Computed values

## H at an interstitial site in amorphous Ga-Sn-Zn oxide (Ga:Sn:Zn = 1:2:4 at. ratio), charge state -1, H forms a hydroxyl on an O with one Zn (1.99 Å) and two Sn neighbours (2.06, 2.40 Å), nearest other O 1.85 Å from H
r2SCAN results
remark: a learned potential made the glass; this method's wavenumbers just missed their lab check
ω(O-H), harmonic stretch: 3362 cm-1
bond length d(O-H): 0.983 Å
q_Bader(H): 0.62 e

## H interstitial in amorphous Sn-Zn-O (Sn:Zn = 1:1), OH species in charge state -1, O–Zn bond length 2.15 Å, O–Sn bond length 2.19 Å, nonbonded H···O 1.74 Å to the next O
r2SCAN results
remark: a learned potential made the glass; this method's wavenumbers just missed their lab check
ω(O-H), harmonic stretch: 3391 cm-1
bond length d(O-H): 0.981 Å
q_Bader(H): 0.60 e

## interstitial H in amorphous In-Ge oxide (In:Ge = 5:1), charge +1, as a hydroxyl whose O is bonded to In at 2.15 Å, In at 2.22 Å, In at 2.47 Å, with the next O 1.84 Å from H
r2SCAN results
remark: a learned potential made the glass; this method's wavenumbers just missed their lab check
ω(O-H), harmonic stretch: 3270 cm-1
bond length d(O-H): 0.989 Å
q_Bader(H): 0.60 e

## interstitial H in amorphous Sn-Zn oxide (Sn:Zn = 2:1), charge +1, as a hydroxyl whose O is bonded to Sn at 2.07 Å, Sn at 2.17 Å, Sn at 2.52 Å, with the next O 1.97 Å from H
r2SCAN results
remark: a learned potential made the glass; this method's wavenumbers just missed their lab check
ω(O-H), harmonic stretch: 3572 cm-1
bond length d(O-H): 0.974 Å
q_Bader(H): 0.61 e

## H at an interstitial site in amorphous In-W-Zn oxide (In:W:Zn = 3:1:2 at. ratio), charge state +1, H forms a hydroxyl on an O with one Zn (2.04 Å) and two In neighbours (2.16, 2.18 Å), nearest other O 1.91 Å from H
r2SCAN results
remark: a learned potential made the glass; this method's wavenumbers just missed their lab check
ω(O-H), harmonic stretch: 3582 cm-1
bond length d(O-H): 0.973 Å
q_Bader(H): 0.58 e

## interstitial H in amorphous In2O3 (in cells of 150 atoms), charge +1, H bonded to an O whose In neighbours lie at 2.26, 2.26, 2.43 Å, next O at 1.89 Å from the H
r2SCAN results
remark: a learned potential made the glass; this method's wavenumbers just missed their lab check
ω(O-H), harmonic stretch: 3305 cm-1
bond length d(O-H): 0.988 Å
q_Bader(H): 0.61 e

## H at an interstitial site in amorphous In-Sn-Zn oxide (In:Sn:Zn = 4:1:1 at. ratio), -1 charge state, hydroxyl O coordinated to Zn (2.04 Å), Sn (2.19 Å) and In (2.28 Å), H 1.83 Å from its second-nearest O
r2SCAN results
remark: a learned potential made the glass; this method's wavenumbers just missed their lab check
ω(O-H), harmonic stretch: 3140 cm-1
bond length d(O-H): 0.996 Å
q_Bader(H): 0.60 e

## H at an interstitial site in amorphous In-Ga-Sn oxide (In:Ga:Sn = 1:1:1 at. ratio), OH species in charge state -1, O–Ga bond length 1.92 Å, O–Sn bond length 2.06 Å, nonbonded H···O 1.6 Å to the next O
r2SCAN results
remark: a learned potential made the glass; this method's wavenumbers just missed their lab check
ω(O-H), harmonic stretch: 3113 cm-1
bond length d(O-H): 0.992 Å
q_Bader(H): 0.64 e

## H at an interstitial site in amorphous In-Ga-Mg oxide (In:Ga:Mg = 1:1:1 at. ratio), q = -1, O–H configuration, O bonds to Mg/In/Mg of 2.07/2.11/2.62 Å, second-shortest H–O distance 1.8 Å
r2SCAN results
remark: a learned potential made the glass; this method's wavenumbers just missed their lab check
ω(O-H), harmonic stretch: 3235 cm-1
bond length d(O-H): 0.988 Å
q_Bader(H): 0.60 e

## H interstitial in amorphous In-Si-O (In:Si = 14:1), charge -1, H bonded to an O whose In neighbours lie at 2.26, 2.28, 2.44 Å, next O at 1.7 Å from the H
r2SCAN results
remark: a learned potential made the glass; this method's wavenumbers just missed their lab check
ω(O-H), harmonic stretch: 3030 cm-1
bond length d(O-H): 0.998 Å
q_Bader(H): 0.60 e

## interstitial H in amorphous Sn-Zn oxide (Sn:Zn = 1:2), charge +1, as a hydroxyl whose O is bonded to Zn at 2.00 Å, Sn at 2.07 Å, Zn at 2.25 Å, with the next O 2.23 Å from H
r2SCAN results
remark: a learned potential made the glass; this method's wavenumbers just missed their lab check
ω(O-H), harmonic stretch: 3676 cm-1
bond length d(O-H): 0.970 Å
q_Bader(H): 0.60 e

## interstitial H in amorphous In-Sn oxide (In:Sn = 9:1), charge +1, as a hydroxyl whose O is bonded to In at 2.19 Å, In at 2.29 Å, In at 2.30 Å, with the next O 2.15 Å from H
r2SCAN results
remark: a learned potential made the glass; this method's wavenumbers just missed their lab check
ω(O-H), harmonic stretch: 3588 cm-1
bond length d(O-H): 0.973 Å
q_Bader(H): 0.56 e